First-principles data

crystal; system; functional; remark; result
gaseous Si(allyl)Me3; name: (allyl)trimethylsilane; G0W0@ωB97X-D3(BJ)//ωB97X-D3(BJ); -; vertical ionization energy from occupied level 13 (counted from the HOMO, degenerate levels as one) 18.4 eV
gaseous HfCl2(OMe); name: dichloro(methoxo)hafnium; G0W0@ωB97X-D3(BJ)//ωB97X-D3(BJ); not checked against measurements; vertical ionization energy from occupied level 13 (counted from the HOMO, degenerate levels as one) 31.0 eV
gaseous Zn(nPr); name: propylzinc; G0W0@ωB97X-D3(BJ)//ωB97X-D3(BJ); not checked against measurements; "vertical ionization energy from occupied level 13 (counted from the HOMO, degenerate levels as one) 19.3 eV; vertical ionization energy from occupied level 14 (counted from the HOMO, degenerate levels as one) 21.8 eV; vertical ionization energy from occupied level 15 (counted from the HOMO, degenerate levels as one) 24.7 eV"
gaseous Fe(CO)4(SMe2); name: tetracarbonyl(dimethyl sulfide)iron; G0W0@ωB97X-D3(BJ)//ωB97X-D3(BJ); not checked against measurements; "vertical ionization energy from occupied level 13 (counted from the HOMO, degenerate levels as one) 16.1 eV; vertical ionization energy from occupied level 14 (counted from the HOMO, degenerate levels as one) 16.3 eV; vertical ionization energy from occupied level 15 (counted from the HOMO, degenerate levels as one) 16.6 eV; vertical ionization energy from occupied level 16 (counted from the HOMO, degenerate levels as one) 18.4 eV; vertical ionization energy from occupied level 17 (counted from the HOMO, degenerate levels as one) 19.1 eV; vertical ionization energy from occupied level 18 (counted from the HOMO, degenerate levels as one) 20.7 eV"
gaseous NiCl2(OH2); name: aquadichloronickel; G0W0@ωB97X-D3(BJ)//ωB97X-D3(BJ); not checked against measurements; "vertical ionization energy from occupied level 13 (counted from the HOMO, degenerate levels as one) 13.4 eV; vertical ionization energy from occupied level 14 (counted from the HOMO, degenerate levels as one) 13.9 eV; vertical ionization energy from occupied level 15 (counted from the HOMO, degenerate levels as one) 13.9 eV; vertical ionization energy from occupied level 16 (counted from the HOMO, degenerate levels as one) 13.9 eV; vertical ionization energy from occupied level 17 (counted from the HOMO, degenerate levels as one) 14.6 eV; vertical ionization energy from occupied level 18 (counted from the HOMO, degenerate levels as one) 15.1 eV"
gaseous AlMe(NHtBu); name: (tert-butylamido)(methyl)aluminium; G0W0@ωB97X-D3(BJ)//ωB97X-D3(BJ); not checked against measurements; "vertical ionization energy from occupied level 13 (counted from the HOMO, degenerate levels as one) 16.0 eV; vertical ionization energy from occupied level 14 (counted from the HOMO, degenerate levels as one) 18.3 eV; vertical ionization energy from occupied level 15 (counted from the HOMO, degenerate levels as one) 21.7 eV; vertical ionization energy from occupied level 16 (counted from the HOMO, degenerate levels as one) 22.3 eV; vertical ionization energy from occupied level 17 (counted from the HOMO, degenerate levels as one) 23.9 eV; vertical ionization energy from occupied level 18 (counted from the HOMO, degenerate levels as one) 27.1 eV"
gaseous WCl5(NHMe); name: pentachloro(methylamido)tungsten; G0W0@ωB97X-D3(BJ)//ωB97X-D3(BJ); not checked against measurements; "vertical ionization energy from occupied level 13 (counted from the HOMO, degenerate levels as one) 14.6 eV; vertical ionization energy from occupied level 14 (counted from the HOMO, degenerate levels as one) 15.0 eV; vertical ionization energy from occupied level 15 (counted from the HOMO, degenerate levels as one) 16.0 eV; vertical ionization energy from occupied level 16 (counted from the HOMO, degenerate levels as one) 16.1 eV; vertical ionization energy from occupied level 17 (counted from the HOMO, degenerate levels as one) 17.8 eV; vertical ionization energy from occupied level 18 (counted from the HOMO, degenerate levels as one) 22.7 eV"
gaseous CuCl(SMe2); name: chloro(dimethyl sulfide)copper; G0W0@ωB97X-D3(BJ)//ωB97X-D3(BJ); not checked against measurements; "vertical ionization energy from occupied level 13 (counted from the HOMO, degenerate levels as one) 21.2 eV; vertical ionization energy from occupied level 14 (counted from the HOMO, degenerate levels as one) 22.4 eV; vertical ionization energy from occupied level 15 (counted from the HOMO, degenerate levels as one) 24.2 eV; vertical ionization energy from occupied level 16 (counted from the HOMO, degenerate levels as one) 26.6 eV"